| crystal | space group | system | theory | remark | result |
|---|---|---|---|---|---|
| AcHO2 | P21/m | (100) surface, 13.0 Å film | HSE06 hybrid DFT | - | VBM depth below vacuum 5.29 eV |
| rocksalt InP | - | - | HSE06 hybrid DFT | doubtful: the k-mesh, or the interpolation on it, may be too coarse | mean density of states in a window of roughly ±0.4 eV centred on EF 0.450 states/eV per atom |
| Ca2ScAgTe4 | P2/m | - | TPSS | - | calculated band gap Eg 0.21 eV |
| Zr2TiMoSe8 | C2/m | - | r²SCAN+rVV10 | - | average interlayer distance d 6.140 Å |
| Nb4AlC2As | P-6m2 | neutral arsenic-on-niobium antisite (AsNb) (site 2 of 2), 32 atoms per supercell | r2SCAN meta-GGA | - | mean radial displacement of the defect's first coordination shell (positive outward) 0.038 Å; largest displacement of a host atom 0.300 Å |
| Y5CuTe4 | I4/m | - | r²SCAN+SOC | - | mean density of states in a window of roughly ±0.2 eV centred on EF 0.373 states/eV per atom |
| Rh4Co | I4/m | (110) surface, 8.3 Å slab | HSE06 hybrid DFT | doubtful | WF 4.29 eV |
| Cs2LiMnO4 | Cmc2_1 | rhenium dopant on a manganese site (ReMn), substituted fraction x = 1/4 | GGA-PBEsol | - | net μ_spin per cell 6 μ_B; maximum site-projected spin moment 1.447 μ_B |
| Ti4Fe3Ni | Pmmm | - | DFT-LDA | - | mean density of states in a window of roughly ±0.4 eV centred on EF 0.828 states/eV per atom |
| Pd4Au3Al | I4/mmm | neutral gold-on-aluminum antisite (AuAl), 32 atoms per supercell | r2SCAN meta-GGA | - | mean density of states in a window of roughly ±0.4 eV centred on EF 0.449 states/eV per atom |
| In4Se5S3 | Cm | - | DFT-LDA | doubtful: it includes the strain energy of another functional's geometry | ΔHf -0.37 eV per atom |
| In2PbBr6 | R3 | mercury dopant on an indium site (HgIn) (site 1 of 2), substituted fraction x = 1/8 | AM05 | - | net μ_spin per cell 0.997 μ_B; maximum site-projected spin moment 0.105 μ_B |